the Ti-Fe-Ga compound TiFeGa [#107] was studied in r²SCAN (remark: doubtful), where its net spin moment equals 0.3 μ_B/atom.
Within GGA-PBEsol, Cr2MoVN4 (chromium molybdenum vanadium nitride) [#187] (P-6m2-ordered, unlike-pair fraction 18%) is found to have a D(E) averaged from about 0.4 eV below to about 0.4 eV above EF of 0.518 states/eV per atom.
MnTa3B4 (manganese tantalum boride) [#25] (in the TiTa3B4 lattice) was studied in r²SCAN, where its net spin moment equals 0.3 μ_B/atom.
Within r2SCAN+D3(BJ), C3HClTe3 [#14] is found to have a theoretical smallest valence-to-conduction band gap at the same k-point of 1.191 eV.
Within SevenNet-0 (machine-learned potential), Sr2ZrNbO6 [I4/m] (remark: without LO-TO splitting) is found to have an ω_max(Γ) of 682 1/cm.
Within r²SCAN, BaBi2HfO6 (barium bismuth hafnium oxide) [#146] is found to have a CBM effective mass of 0.89 m₀.
Within SCAN, ZnWO4 (zinc tungsten oxide) [#13] (in the MnWO4 lattice) is found to have a CBM effective mass of 1.44 m₀.
Within LAK, Ti2MoRuN4 (titanium molybdenum ruthenium nitride) [#187] (remark: doubtful: it includes the strain energy of another functional's geometry) is found to have a heat of formation of -0.7 eV atom⁻¹.
ordered In0.5Al0.5Te [#8] (under uniaxial strain of +1.5% in the [100] direction) was studied in GAM (remark: doubtful: it relaxed to a cell whose proportions differ from the given one's by over 8%), where its volume equals 39 Å³/atom.
Within GGA-PBEsol, ordered CuTe0.25Se0.25S1.5 [#1] (remark: doubtful: it relaxed to a cell whose proportions differ from the given one's by over 8%) is found to have a theoretical smallest valence-to-conduction band gap at the same k-point of 0.798 eV.
Within r²SCAN, Cd2FeHgTe4 (cadmium iron mercury telluride) [#25] is found to have a unit-cell edge length a of 4.580 Å, a cell parameter along the b axis of 9.151 Å, a lattice parameter c of 6.379 Å, a theoretical density of 6.159 g/cm^3 and an average distance from each atom to its closest neighbor of 2.738 Å.
the W-Ir-Pt-Ag compound W4Ir2PtAg [#25] (+1% equibiaxial strain in (001), other strain components zero) was studied in PET-MAD-S 1.6 (machine-learned potential), where its strain energy Es equals 5.939 meV per atom and its average in-plane stress (tensile positive) equals 6.076 GPa.
Within r²SCAN, PbZn4SSe4 [#160] is found to have a theoretical density of 6.756 g/cm^3, an average distance from each atom to its closest neighbor of 2.672 Å, a unit-cell edge length a of 3.817 Å, a lattice parameter c of 47.72 Å and a mean distance d_avg of the 6 nearest atoms from the Zn site of 2.651 Å.
Within r2SCAN-L, MnCrP2 (manganese chromium phosphide) [#194] is found to have a net spin moment of 0.5 μ_B/atom.
Within MACE-MPA-0 (machine-learned potential), SrEuPd2As2 (strontium europium palladium arsenide) [#44] is found to have a heat of formation of -1.0 eV atom⁻¹.
Zr2WSi2 (zirconium tungsten silicide) [#127] ((001) biaxial strain, ε = +1.6%) was studied in MACE-MPA-0 (machine-learned potential), where its volume equals 17 Å³/atom.